Simulation summary

P at an interstitial site in ordered GeSe₀.₂₅S₀.₇₅ (P1̄, #2) (an ordered alloy) was studied in r²SCAN+rVV10, where its distance from the P atom to its nearest neighbour, S (charge +3) equals 2.10 Å, its distance from the P atom to its nearest neighbour, S (charge +1) equals 2.09 Å and its distance from the P atom to its nearest neighbour, S (charge -1) equals 2.04 Å.